Simulation summary

HSE06@PBE gives HfZrSn2S8 in No. 12 a calculated band gap of 1.18 eV.

HISS gives the (101) surface of Ti2Ag in I4/mmm (11.3 Å film) a work function of 3.26 eV.

r2SCAN+D3(BJ) predicts that Cd substituting for Zn (next to 2 Br and 2 Cl) in Zn2Cl3Br in Pmm2 (1 in 8) has a calculated widest gap near the Fermi level of 3.516 eV and a calculated gap between filled and empty levels of 3.516 eV.

r2SCAN gives RbAlS2 in No. 15 a hole mass (harmonic mean over directions) of 1.677 m_e and a median energy of the optical transitions of 7.829 eV.

r2SCAN+D3(BJ)-ATM predicts that the (11-20) surface plane of RbCaCO3F in No. 187 (film 10.2 angstroms in thickness) has a calculated band gap of 4.68 eV.

r2SCAN predicts that Sb substituting for Te in a sheet of Pt3TeSe5 (1 in 4) (remark: doubtful) has a work function of 5.76 eV.

r2SCAN+rVV10 gives SbFeO2F2 in No. 15 a largest spin moment on one atom of 4.075 μB.

r2SCAN predicts that the (001) surface plane of Fe3Pt2Pd in No. 10 (film 19.6 angstroms in thickness) has a magnetic moment of 1.75 μB per atom.

SOGGA gives Pt at the Ir position (Pt_Ir) in Mg5IrPd4 in No. 123 (sublattice concentration 1/4) a density of states within about 0.4 eV of the Fermi level of 0.297 states/eV per atom.

HSE06 gives a slab model of the (11-20) surface of Ti2SnN (roughly 8 angstroms thick, using the ordered phase's crystallographic axes) a work function of 3.56 eV.

PET-OMat-S (machine-learned potential) gives Br at the Te position (Br_Te) in PtSeTe in No. 12 (sublattice concentration 1/12) a substitution energy of 0.16 eV.

r2SCAN gives BaRuO3 in No. 74 (remark: doubtful: it includes the strain energy of another functional's geometry) a formation energy of -2.05 eV per atom.

LDA (VWN) gives 1T-VS2 in No. 164 a density of states within about 0.4 eV of the Fermi level of 0.678 states/eV per atom and a largest spin moment on one atom of 0.000 μB.

PBEsol gives the (11-20) surface of NiAs-type TiSe in P63/mmc (10.1 Å film) a surface energy of 1.19 J/m².

PBEsol predicts that the (100) surface plane of VIr5 in No. 65 (film 7.6 angstroms in thickness) has a density of states within about 0.2 eV of the Fermi level of 1.129 states/eV per atom.

PBEsol gives the (001) surface of BaPdIn in C2/m (22.8 Å film) a surface energy of 0.47 J/m².

HSE12s predicts that the (110) surface plane of Mg3BN3 in No. 123 (film 10.9 angstroms in thickness) has an electron affinity of 2.77 eV.

PBEsol+DMFT predicts that Mn3Co3Ni4 in No. 99 has a largest lasting moment of a d shell in the paramagnet of 2.358 μB and a largest instantaneous moment of a d shell of 2.908 μB.

AM05 predicts that a neutral missing Ge atom (V_Ge) (4-fold site) in HfGe4SiN8 in No. 160 (28-atom supercell, referenced to the pure elements) (remark: doubtful: it includes the strain energy of another functional's geometry) has a formation energy of 8.30 eV.

HISS predicts that the (11-20) surface of PtNi2Cu3 in P-6m2 (3.9 Å film) has a magnetic moment of 0.40 μB per atom.

HSEsol gives a slab model of the (001) surface of Ta2W (thickness ~10 Å, Nb replacing the outermost Ta atoms) a density of states within about 0.2 eV of the Fermi level of 0.622 states/eV per atom.

PBEsol gives Co2PtNi4 in No. 44 (remark: without LO-TO splitting) a highest zone-center phonon of 275 cm⁻¹.

HSE06+D3 predicts that a 2D slab of Sb2SeTe2 in No. 11 (layer count 3) has an electron affinity of 4.35 eV.

PBEsol gives Sr2Ir4ZnSn3 in No. 115 a density of states within about 0.4 eV of the Fermi level of 0.424 states/eV per atom.

r2SCAN predicts that the (001) surface plane of TaW5Mo6 in No. 71 (film 6.7 angstroms in thickness) has a work function of 4.79 eV.

SevenNet-l3i5 (machine-learned potential) gives Ba3FeTa2O9 in P-3m1 a volume of 14.3 Å³ per atom.

PBEsol predicts that a slab model of the (100) surface of Rb3NiO2 (thickness ~9 Å, K replacing the outermost Rb atoms) (remark: doubtful) has a magnetic moment of 0.17 μB per atom.

PET-OMat-S (machine-learned potential) predicts that a neutral As antisite on the S site (As_S) (site 2 of 2) in Sc4SiAsS2 in No. 10 (32-atom supercell, referenced to the pure elements) has a formation energy of 1.17 eV.

N12 predicts that 211 MAX phase Ti2AlC has a density of states within about 0.4 eV of the Fermi level of 0.402 states/eV per atom.

HSE06 gives a neutral missing S atom (V_S) (site 4 of 7) in Nb3MoS7Se in No. 160 (36-atom host supercell) a density of states within about 0.4 eV of the Fermi level of 0.404 states/eV per atom.

r2SCAN gives InGa2Al3P6 in P-4m2 a lattice constant a of 3.914 Å and a lattice constant c of 16.64 Å.

r2SCAN gives the (10-10) surface plane of Ni2AuIn in No. 183 (film 5.8 angstroms in thickness) a work function of 4.38 eV.